With rev-vdW-DF2, we obtain for lead(II) oxide (PbO) [Cmc21, no. 36] (in the SnO lattice) an avg. NN distance rNN of 2.271 Å and a ⟨dNN⟩ (Pb site, 4-fold coordination) of 2.362 Å.

Calculations on Hg2SeTe [P3m1, no. 156] (uniaxial [11-20] strain of +2%) with Stillinger-Weber (force field) yield a lowest optical phonon frequency at Γ (imaginary shown as negative) of 40.85 cm⁻¹.